Simulation summary

Na2MgSiS4 (I-42m)
functional: DD-r²SCANH
computed direct band gap: 5.607 eV